Computed values

| formula | space group | case | functional | remark | result |
|---|---|---|---|---|---|
| NaTaN2 | I-42d | (110) surface, 11.3 Å film | DFT-r2SCAN | - | electron affinity 2.65 eV |
| (110)-oriented cubic LiScAuAl surface | F$\bar{4}$3m, No. 216 | 9.0 Å film | DFT-HSE06 | - | theoretical bandgap energy 0.00 eV |
| SrPtZn | P-6m2 | - | optB88-vdW | - | mean density of states in a window of roughly ±0.2 eV centred on E$_{F}$ 0.359 states/eV per atom; mean magnitude of the group velocity on the Fermi surface 7.070 10⁵ m/s |
| orthorhombic Ir$_{2}$Si | Pnma, No. 62 | silicon-site antimony, 1 in 8 | r²SCAN+SOC | - | mean density of states in a window of roughly ±0.4 eV centred on E$_{F}$ 0.489 states/eV per atom |
| Si4AsN3O2 | P1 | - | DFT (LDA) | doubtful: the cell and its end members may not have kept one structure | enthalpy of mixing ΔH$_{mix}$ from the Cmc21 end members Si$_{2}$N$_{2}$O and Si$_{2}$As$_{2}$O 170.1 meV per atom |
| monoclinic Sr$_{2}$CaPbSe$_{4}$ | P2/m, No. 10 | neutral strontium vacancy (site 2 of 2), 32-atom cell | DFT-HSE06 | - | theoretical width of the largest electronic gap close to E$_{F}$ 2.705 eV; theoretical energy of the lowest unoccupied state relative to the highest occupied state 0.000 eV |
| Ta2NbWC4 | R3m | - | PET-OMAD-S (machine-learned potential) | - | volume 10.8 Å3/atom |
| trigonal MgZn$_{5}$S$_{4}$Se$_{2}$ | P3m1, No. 156 | - | DD-PBE0 | - | theoretical width of the largest electronic gap close to E$_{F}$ 2.861 eV; theoretical energy of the lowest unoccupied state relative to the highest occupied state 2.861 eV |
| cubic Ni$_{6}$Zn$_{2}$C | Fm$\bar{3}$m, No. 225 | - | PET-OMat-S (machine-learned potential) | - | formation enthalpy -0.19 eV atom⁻¹ |
| monoclinic HgPH$_{3}$ | P2$_{1}$/m, No. 11 | two-dimensional (2D) nanosheet, 2 layers | r²SCAN+rVV10 | - | valence band maximum below the vacuum level 5.13 eV |
| monoclinic Sr$_{3}$Pd$_{8}$Au | C2/m, No. 12 | neutral gold self-interstitial, 36-atom cell | DFT-PBEsol | doubtful: a label or description may not fit the structure that was computed | mean density of states in a window of roughly ±0.4 eV centred on E$_{F}$ 0.606 states/eV per atom |
| tetragonal BaAg$_{2}$InSe$_{4}$ | I$\bar{4}$2m, No. 121 | - | DFT-PBEsol | - | formation enthalpy -0.72 eV atom⁻¹ |
| (100)-oriented tetragonal HfCoPt$_{2}$ surface | I4/mmm, No. 139 | 3.9 Å film | DFT-PBEsol | - | E$_{vac}$ − E$_{F}$ 4.52 eV |
| MnPt2Se6 | - | As substituting for Se (next to 1 Mn and 2 Pt) in a sheet, 1 in 18 | DFT-PBEsol | - | substitution energy E$_{sub}$ 1.00 eV |
| LaPd2Al3 | P6/mmm | In substituting for Al, 11.1% In | DFT-PBEsol | - | mean density of states in a window of roughly ±0.4 eV centred on E$_{F}$ 0.486 states/eV per atom |
| monoclinic MgBeCd$_{2}$Te$_{4}$ | Cm, No. 8 | - | r²SCAN+rVV10 | - | theoretical bandgap energy 1.91 eV |
| monoclinic SnHfGe$_{2}$O$_{7}$ | C2, No. 5 | neutral germanium vacancy, 33-atom cell, from the pure elements | DFT-HSE06 | doubtful: two programs disagree under PBEsol | E$_{f}$ 2.81 eV |
| (100)-oriented tetragonal RuRh$_{3}$ surface | I4/mmm, No. 139 | 7.5 Å film | DFT-r2SCAN | - | mean density of states in a window of roughly ±0.2 eV centred on E$_{F}$ 1.731 states/eV per atom |
| orthorhombic MgAl$_{3}$Sc$_{2}$Cd$_{2}$ | Immm, No. 71 | - | r²SCAN-L | - | mean density of states in a window of roughly ±0.4 eV centred on E$_{F}$ 0.493 states/eV per atom |
| (010)-oriented monoclinic Ni$_{7}$Al$_{3}$ surface | C2/m, No. 12 | 3.6 Å film | DFT-PBEsol | - | mean density of states in a window of roughly ±0.2 eV centred on E$_{F}$ 1.071 states/eV per atom |
| ZnWO4 | P2/c | Ru substituting for Zn, 1 in 4 | r²SCAN0 | - | theoretical energy of the lowest unoccupied state relative to the highest occupied state 2.973 eV |
| (11$\bar{2}$0)-oriented rhombohedral V$_{2}$Ru$_{3}$Ge$_{2}$ surface | R3m, No. 160 | 8.3 Å film | DFT-PBEsol | - | mean density of states in a window of roughly ±0.2 eV centred on E$_{F}$ 0.674 states/eV per atom |
| cubic Sc$_{2}$Ni$_{2}$O$_{7}$ | Fd$\bar{3}$m, No. 227 | nickel-site palladium, 1 in 8 | r²SCAN+rVV10 | - | substitution energy E$_{sub}$ 1.37 eV |
| (0001)-oriented rhombohedral Al$_{4}$HfZr$_{2}$C$_{6}$ surface | R$\bar{3}$m, No. 166 | 16.3 Å film | DFT-PBEsol | - | theoretical bandgap energy 0.00 eV |
| Sc3AsSeS | Imm2 | - | AM05 | doubtful: it includes the strain energy of another functional's geometry | enthalpy of mixing ΔH$_{mix}$ from the Immm end members Sc$_{3}$AsSe$_{2}$ and Sc$_{3}$AsS$_{2}$ 3.923 meV per atom |
| (110)-oriented tetragonal Ag$_{3}$CuAl$_{3}$ surface | I4mm, No. 107 | 8.4 Å film | vdW-DF-cx | doubtful: the k-mesh, or the interpolation on it, may be too coarse | E$_{vac}$ − E$_{F}$ 4.31 eV |
| (11$\bar{2}$0)-oriented rhombohedral ordered Sn$_{0.25}$Ge$_{0.75}$S$_{0.5}$Se$_{0.5}$ surface | R3m, No. 160 | 7.8 Å film | DFT-r2SCAN | - | valence band maximum below the vacuum level 4.93 eV |
| HfTi2N3 | P-1 | - | DFT-PBEsol | - | mean density of states in a window of roughly ±0.4 eV centred on E$_{F}$ 0.401 states/eV per atom |
| tetragonal Cu$_{2}$ZnGeTe$_{4}$ | I$\bar{4}$2m, No. 121 | - | DFT-HSE06 | doubtful | theoretical width of the largest electronic gap close to E$_{F}$ 0.398 eV |
| tetragonal In$_{3}$S$_{4}$ | I4$_{1}$/amd, No. 141 | indium-site lead (6-fold site), 1 in 12 | DFT-r2SCAN | - | unit-cell parameter a 7.883 Å; unit-cell edge length c 11.02 Å; average of the 6 shortest interatomic distances from the doping site 2.904 Å; relative change in volume per atom 1.537 % |
| hexagonal Co$_{2}$Al$_{5}$ | P6$_{3}$/mmc, No. 194 | aluminum-site mercury (next to 6 Al and 6 Co), 1 in 20 | DFT-r2SCAN | - | unit-cell parameter a 7.676 Å; unit-cell edge length c 7.565 Å; average of the 12 shortest interatomic distances from the doping site 2.651 Å; relative change in volume per atom 2.577 % |
| Li2RaSiS4 | I-42m | neutral Ra vacancy, 32-atom cell, from the pure elements | DFT-r2SCAN | - | E$_{f}$ 7.90 eV |